First-principles data

Crystal; System; Method; Remark; log10 of the site-normalised net rate (s⁻¹) at 150 °C, parallel reactions not considered; log10 of the site-normalised net rate (s⁻¹) at 250 °C, parallel reactions not considered; log10 of the site-normalised net rate (s⁻¹) at 350 °C, parallel reactions not considered
OH-terminated amorphous SiO₂ (4.1 OH nm⁻²); "reaction [C11H19O2]* + Mo(CO)6 → [C11H19O2]Mo(CO)5* + CO at a full inhibitor layer of 2,2,6,6-tetramethyl-3,5-heptanedione (enol) (bound by Hthd + OH* → C11H19O2* + H2O; 1.4 per nm²), less one molecule per cell,, 1.45 nm² cell, gas at 10 Pa"; transition-state theory on HSE06-D3(BJ)//r2SCAN+rVV10; "not checked against measurements; from a constrained structure, not a true saddle; one patch of a glass that a learned potential made; other bonds change too; the slab has a lower form; with estimated vibrations"; -24.9; -20.2; -17.0